When tetragonal FePt4Pd4 (I4/mmm, #139) is calculated with r2SCAN, the V/N is 15 Å3/atom. We ran r2SCAN on tetragonal CrPt5As (P4/mmm, #123) and found that its density of electronic states g(E) within roughly 0.4 eV on either side of the Fermi level is 0.694 states/eV per atom, its spin polarisation in the vicinity of the Fermi level is 63.00 % and its largest local magnetic moment (spin contribution) is 3.329 μB. When orthorhombic TiNb5(100) (Cmmm, #65) (9.2 Å thick film) is calculated with r2SCAN, the density of electronic states g(E) within roughly 0.2 eV on either side of the Fermi level is 1.388 states/eV per atom. We ran r2SCAN on Mg_Cd (3-fold site) in rhombohedral NaCd4As3 (R-3m, #166) (1 out of 16) and found that its unit-cell edge length a is 4.472 Å, its lattice parameter c is 33.96 Å, its mean dopant-site bond length (CN = 3) is 2.637 Å and its relative variation of the volume per atom is -0.213 %. We ran r2SCAN on hexagonal TiCuAl(11-20) (P-6m2, #187) (10.5 Å thick film) and found that its γ_surf is 2.0 J/m2. We ran N12-SX on rhombohedral FeNiTi2O6 (R3, #146) and found that its computed VBM–CBM gap is 2.4 eV. When a slab model of the (100) surface of CaCu9Cd2 (ca. 8 Å thick, outermost cadmium exchanged for mercury) is calculated with N12-SX, the computed VBM–CBM gap is 0.0 eV. We ran r2SCAN on tetragonal Hf8Sn(110) (I4/mmm, #139) (13.4 Å thick film) and found that its mean nearest-neighbor separation is 3.042 Å, its geometric slab thickness excluding atomic radii is 11.04 Å and its closest atom–atom distance is 3.005 Å.